Computed values

Q: What does PBE give for LiC(100) (Immm) (5.4 Å film)?
A: The calculated minimum direct energy gap is 3.387 eV.